Compound  Space group  System  Method  Result
Cu2CdSiSe4  Pmn21  -  r²SCAN  electronic permittivity by r2SCAN 8.13
potassium indium oxide KInO2  R-3m  -  r2SCANh  volume 14.3 Å³ per atom
ErHSe  P-6m2  -  r2SCAN+rVV10  density 8.67 g/cm³; energy above competing phases -145 meV/atom
sodium dysprosium oxide NaDyO2  I41/amd  -  r²SCAN  shear modulus 65 GPa; Young's modulus 163 GPa
Ag2HgGeTe4  I-42m  -  HSE  calculated least direct gap 0.23 eV
BaGa2SiS6  P1  -  r2SCAN+rVV10  static dielectric constant 11.5
GeSb4Se4  P-3m1  -  r2SCANh  calculated least direct gap 0.31 eV; density 5.59 g/cm³; energy above competing phases 58 meV/atom
Sc3Cu2Hg4 intermetallic  P-6  -  r²SCAN  shear modulus 39 GPa; Young's modulus 102 GPa
GaGe2Sb  I-42d  start: HSE06  G0W0@HSE06  least direct gap by G0W0 from HSE06 0.43 eV; excess of the least direct gap over the band gap by G0W0 from HSE06 0.00 eV
LaGaBi2 intermetallic  P6/mmm  -  r²SCAN  bulk modulus 56 GPa
Ag2HgSiSe4  I-42m  -  an optimally tuned hybrid with spin-orbit coupling  calculated band gap 1.13 eV
LuCu6O8I  Fm-3m  -  r2SCAN+U  calculated band gap 0.00 eV